r²SCAN with semicore states run on amorphous In-Ga-Zn oxide (In:Ga:Zn = 4:1:1), In atom (bonded to 6 O at 2.06 to 2.54 Å), defect-free, quenched sample 5 (remark: such values missed their lab check, which had only other elements; a learned potential made the glass) finished: ¹¹⁵In quadrupole coupling C_Q (eQV_zz/h) = -202 MHz
transition-state theory on r²SCAN+rVV10 run on HfF4 (100) surface, ligand transfer F* + AlCl(CH3)2 → Cl* + AlF(CH3)2, which hands Cl to a top Hf atom (originally bonded to 6 F; already with 1 Cl in place of as many F), periodic surface cell, 1.52 nm² in area (remark: this method missed its lab check on barriers; a higher saddle may lie on the way; a lower path may exist; the products lie above the transition state; the saddle may be that of another motion) finished: log10 of the rate constant (s⁻¹) from the adsorbed state at 150 °C = 3.6, log10 of the rate constant (s⁻¹) from the adsorbed state at 250 °C = 5.5, log10 of the rate constant (s⁻¹) from the adsorbed state at 350 °C = 6.7
TASK run on interstitial O near the interface of amorphous HfO2 on amorphous In2O3, 2.5 Å into the amorphous HfO2 from interface 1, bonded to 2 Hf + 1 O at charge +2, bonded to 3 Hf at charge -2 (remark: one site in one model; one charge is only metastable; includes a wider rearrangement of the stack; the defect moves or rebonds away from this site; not converged with the cell's size; its depth differs with its charge; the same calculation in HSE06 missed its lab check) finished: thermodynamic charge-state transition energy (-1/-2) measured from the valence band top of amorphous In2O3 = -0.27 eV
r2SCAN run on In-Ga-Zn oxide (amorphous, 2:1:3 metal atomic ratio), H atom (neighbours In at 1.77 Å (which has 4 O); nearest O at 2.39 and 2.48 Å) at interstitial H (charge -1; as H on metal; nearest metals In at 1.8 Å, Zn at 2.4 Å, Zn at 2.5 Å, In at 2.8 Å and Zn at 3.0 Å) (remark: such values missed their lab check, which had only other elements; a learned potential made the glass; usually not the lowest form at this charge) finished: electric quadrupole coupling constant C_Q of the ²H nucleus = 0.050 MHz, quadrupolar asymmetry = 0.04
harmonic transition-state theory on optB88-vdW//rev-vdW-DF2 run on conversion of surface-bound Al(CH3)3F and PtF5 into surface-bound Al(CH3)2F and Pt(CH3)F5 on Pt(111) (remark: the same calculation in rev-vdW-DF2 missed its lab check on barriers; a bond is so stretched that an adsorbate may be little more than its pieces; only an estimate, as no saddle converged) finished: log10 of the site-normalized backward rate constant in s⁻¹ at unit coverages, 300 °C = -4.0
HSE06 on r²SCAN geometries run on am-In2O3, O atom (bonded to 4 In; 3.11 Å from the defect) at an O vacancy (charge +2; the missing O was bonded to 3 In; nearest metals In at 2.1 Å, In at 2.2 Å, In at 2.5 Å, In at 3.4 Å and In at 3.8 Å) (remark: such values missed their lab check; a learned potential made the glass) finished: oxygen-17 quadrupolar coupling C_Q = 1.61 MHz
ωB97X-D3(BJ) run on protolytic elimination of CH4 from W(CH3)5(OH) + H2O to form W(CH3)4(OH)2 in the gas phase finished: first reactant's reacting W–C bond length = 2.18 Å, MBO of the reacting W–C bond in reactant 1 = 1.03, atomic charge of W in the first reactant from Hirshfeld population analysis = 0.67 e, bond distance d(H–O) (reactant 2, reacting bond) = 0.96 Å, Mayer bond order of the second reactant's reacting hydrogen–oxygen bond = 1.00
LDA on r²SCAN+rVV10 geometries run on wurtzite-phase Al0.75Y0.25N(0001) layer between two tungsten (110) contacts held at the same potential, 8 cation planes thick, ordered alloy with zigzag chains of the minority cation, bcc W strained to the film, single domain (remark: the same calculation in HSE06 missed its lab check; the electrode is strained by up to 5.4%; an interface reacted) finished: Φn (P pointing away from the interface) = 0.53 eV, electron barrier height for polarization directed toward the interface = 1.30 eV, hole Schottky barrier height with polarization pointing away from the interface = 2.25 eV, Φp (P pointing toward the interface) = 1.49 eV
PBE0-D3(BJ)/SMD//B3LYP-D4 run on aqueous-phase scission of the silicon–oxygen bond in Si(OH)2F-OSiH3 (a molecular model for SiO2) by H3PO4, 2 additional explicit H₂O, etchant at 1 mol L⁻¹, associative reaction path (remark: this method missed its lab check) finished: Gibbs free energy barrier at 25 °C (largest rise from the reactants or any preceding minimum) = 51.9 kJ mol⁻¹, decadic logarithm of the Eyring–Polanyi rate per bond in s⁻¹ at 25 °C with etchant at 1 mol dm⁻³ = 3.7
r²SCAN on r²SCAN+rVV10 geometries run on bare GaN(10-10), As atom (bonded to 3 H, and to Ga of the surface) of intact adsorbed AsH3, coverage 1.01 per nm² finished: Bader charge on As in the ground state = 0.71 e, Bader charge of As with the core hole (hole charge included) = 0.48 e, change in adsorbate Bader electron population from the ground state to the core-hole state (overestimates electron transfer) = 0.32
LDA run on wurtzite ZnO with Cd on 8.33% of the cation sites, (0001) film at +2% biaxial strain, one quasi-random Zn44Cd4O48 cell (remark: the same calculation in r2SCAN+rVV10 missed its lab check) finished: electronic dielectric constant in the basal plane = 5.46, electronic dielectric constant along [0001] = 5.36
HISS run on an As dangling bond (backed by two Ga) with added F near the interface of Al2O3 on As-terminated GaAs(001), 0.7 Å into the GaAs from interface 1, the upper As-terminated (001) face of GaAs against Al2O3 (remark: one site in one model; the site was built around H, so may be tight; a lower structure may be missing; the passivant doesn't stay bonded at the defect; the defect moves or rebonds away from this site; not checked against measurements) finished: passivation energy referenced to molecular F2 (negative = exothermic, EF at mid-gap of GaAs) = -4.95 eV, passivation energy E_pass (HF in, 1/2 H2 out, negative = exothermic) at midgap Fermi level of GaAs = -1.91 eV
r²SCAN ΔSCF on r²SCAN+rVV10 geometries run on AlN(0001) with 75% F coverage relative to the top-layer Al sites, surface Al atom (bonded to 3 N, and to Cl of the adsorbate; 1.9 Å below the adsorbate-free surface's top heavy atom) beside reacted SiH2Cl2 (split into ClH2Si (on Al and F) and Cl (on Al)), at a coverage of 1.00/nm² (remark: its lab check passed, but had no case like this; the slab has an unscreened polarization field; the slab's own field lowers the top's lines by roughly 0.55 eV against the substrate's; other products may be lower) finished: ΔEB(Al 2p3/2) relative to the substrate line = 0.49 eV, ΔBE_initial(Al 2p3/2) vs. substrate peak = 0.39 eV
r²SCAN molecular dynamics run on reconstructed amorphous SiO2 with F, one impact of a neutral 5 eV O atom, perpendicular impact, aimed 0.56 Å laterally from a F atom lying 1.4 Å beneath the top and 0.92 Å from a Si atom 2.3 Å beneath the top, 0 K slab (remark: one trajectory, not a mean; a learned potential made the glass) finished: maximum depth d_max of O below the topmost host atom (negative above it) = 1.50 Å, r_min(projectile–F) over the trajectory = 1.24 Å, r_min(projectile–O) over the trajectory = 2.11 Å, r_min(projectile–Si) over the trajectory = 1.48 Å
r²SCAN+rVV10 run on Si(110), with one H on each top Si atom, etch step (*Si)(*SiH)2Si(NH2) + HCl(g) → (*Si)(*SiH)SiCl(NH2) + *SiH2 (HCl breaking the Si-Si chain bond), 1.25 nm² cell finished: Si-Cl distance at the transition state (a bond that the reaction forms) = 2.88 Å, Si-H distance at the transition state (a bond that the reaction forms) = 1.61 Å, scissile Cl–H bond length in the transition structure = 2.07 Å, TS bond distance of the Si–Si bond cleaved in the reaction = 2.85 Å, lower bound on the imaginary frequency of the transition state = 270 1/cm
r2SCAN run on corundum-type gallium sesquioxide, Mg_{Ga}, q = +1 finished: Mg off-centering distance d_off = 0.22 Å
RPBE run on C grain boundary diffusion along the Σ9 (221)[1-10] symmetric tilt boundary in fcc Cu (remark: the same calculation in r2SCAN missed its lab check) finished: segregation energy relative to the most stable site in bulk Cu (negative = favourable) = -0.42 eV
RPBE on rescaled r²SCAN geometries run on tantalum diboride (TaB2) (P6/mmm), one C atom captured by the Ta monovacancy, C-B coordination number 3, off-lattice host B, incl. vacancy formation, μ_C from diamond, μ_Ta from the pure element (remark: not checked against measurements; the real crystal is probably full of vacancies, unlike this ideal one) finished: solution energy E_sol excluding zero-point energy = 4.49 eV
ωB97M-V//ωB97X-D3(BJ) run on gaseous NiMe2(tmeda), name: dimethyl(tetramethylethylenediamine)nickel finished: Ni 3d weight in the hole orbital created by vertical ionization = 88 %, Ni 4s weight in the hole orbital created by vertical ionization = 8 %, root-mean-square radius of the orbital emptied on vertical ionisation = 0.9 Å
B3LYP-D4/C-PCM run on the aqueous cleavage of the Si-N bond of Si(OSiH3)(NH2)2-NHSiH3 (a cluster model of silicon oxynitride) by F⁻ with NH4⁺, 3 further explicit waters, etchant at 1 mol/L, its parts already together, associative path (remark: this method missed its lab check; probably overstates the barrier, as another protonated group would leave first; ωB97M-V's Si-N barriers are far below those from measured etch rates) finished: free energy difference at 25 °C between the two points that fix the ωB97M-V barrier (upper minus lower) = 46.7 kJ mol⁻¹
r2SCAN run on antipolar orthorhombic (Pbca) ZrO2 co-doped with 6.25 cat.% Zn and 6.25 cat.% W, σ = 0, single SQS configuration, Zr28Zn2W2O64 (remark: not checked against measurements) finished: shortest lattice parameter of the pseudocubic cell = 5.024 Å, bpc (apc ≤ bpc ≤ cpc) = 5.085 Å, largest pseudocubic lattice parameter = 5.247 Å
r²SCAN+rVV10 run on rock-salt GaN co-doped with 25 at.% Zn and 8.33 at.% W (cation basis), σ = 0, single SQS configuration, Ga32Zn12W4N48 finished: CN_eff(N) = 5.6, mean bond length at N sites = 2.108 Å
r2SCAN run on hcp Ru symmetric tilt grain boundary with boundary plane (30-31) and tilt axis [1-210], T = 0 K, tension along the boundary normal with fixed in-plane cell, 60-site bicrystal 2.7 Å wide at its narrowest, 12 Å boundary separation, cutoff 450 eV, ε referenced to the clean bicrystal's length (remark: a lower structure of the boundary may exist; the cell's two boundaries interact) finished: length of the Ru–Ru bond that lengthens most under the load, at 0% strain = 3.07 Å, centre-to-nearest-nucleus radius of the biggest void at 0% elongation = 2.1 Å
RPBE on rescaled rev-vdW-DF2 geometries run on adsorbed B on the stepped (211) face of Rh, B at 1.4 at./nm², strongest binding site (remark: the same calculation in rev-vdW-DF2 missed its lab check on pure metals) finished: adsorption energy of B relative to gas-phase BH3 − 3/2 H2 (negative = exothermic) = -1.89 eV
rev-vdW-DF2 run on bare Co(0001) surface, ordered monolayer of the alcohol C18H38O (R-OH → RO* + ½ H2, R = octadecyl), coverage 4.76 molecules nm⁻², 1 per surface cell (remark: this kind of calculation missed its lab check; such changes were mostly too negative) finished: work function change upon coating = -2.10 eV
harmonic transition-state theory on RPBE//rev-vdW-DF2 run on dissociation of adsorbed Si3H8 into adsorbed SiH3SiHSiH3 and H on the Si-terminated C54-TiSi2(111) surface precovered with 3.7 N(CH3)2/nm², slab area 1.36 × 10⁻¹⁴ cm² per cell (remark: the surface itself rearranges; the layer rearranges into a higher form than its reference, and a lower one may exist) finished: log10 of the site-normalized backward rate constant in s⁻¹ at unit coverages, 300 °C = 9.0
rev-vdW-DF2 on r²SCAN+rVV10 geometries run on low-k organosilicate glass (SiCOH) with a 1:1 CH3:Si ratio (Si22C22O33H66 supercell), reaction Si-CH3 + H2S → Si-SH + CH4 of one molecule with one Si-CH3 bond, lowest obtained in a survey of bonds of the same type (remark: the same calculation in r2SCAN+rVV10 missed its lab check on reaction energies; the glass is a bond-switching model) finished: final-state energy relative to the free reactant molecule and pristine glass (by-product in the gas phase, negative if exoergic) = -0.78 eV
PBEsol on HSE06 geometries run on zinc blende carborundum, Cu_{Si}, 3C polytype, charge +1, spin 1, about C3v symmetry, nucleus: Si with 4 C at 1.87 to 1.90 Å, 3.13 Å from the atom with the most spin, mean of 3 alike (remark: the isotropic part lacks core polarization) finished: ²⁹Si isotropic hyperfine coupling constant = -1.47 MHz, ²⁹Si dipolar hyperfine coupling T (A∥ = a_iso + 2T) = -0.58 MHz
HSE06 run on zinc blende gallium monoarsenide, (C_{As}–V_{As}) defect complex, net spin moment: 1 μB for charge +1, 0 μB for charge 0 (remark: one charge is never the lowest (negative U); such values missed their lab check) finished: structural relaxation energy of the q = 0 state from the atomic positions of the q = +1 state = 0.70 eV
G0W0 from r²SCAN + r²SCAN relaxation energies run on B-ditantalum pentoxide, Sn_{Ta} (remark: the carriers may be the host's own; a charge may not be stable; the host's gap is unsure; the carriers probably lie mostly on the host's atoms; not converged with the cell's size; not checked against measurements) finished: trap level Et − Ev (+/0) = 0.59 eV
r²SCAN with HSE06 band edges run on CuAu-I Ga0.5Al0.5As, Pt_{i}, alloy with an ordered atomic arrangement (remark: a lower state may be missing; a further charge may be stable) finished: highest stable charge q = 1 e, lowest value of q among the stable charge states = 0.00 e
PBEsol at r²SCAN's lattice run on cubic cadmium(II) telluride, (V_{Te}–H_{i}) defect complex, charge -1, C2v symmetry, local vibrational mode: the highest of 3, an asymmetric Cd-H-Cd stretch (remark: the cell may be too small; rough, as the stretch pulls hard on its neighbours) finished: harmonic vibrational frequency (64-site supercell, single k-point) = 1158 1/cm